{"compound": "Cl adatom on Cl-precovered (5.6 per nm²), Al-terminated RuAl(100)", "system": "1.07 nm² surface supercell", "method": "rev-vdW-DF2", "remark": "the search may have missed a lower arrangement of the layer", "nearest-neighbour Cl_ads–Al_surf distance [Å]": 2.16}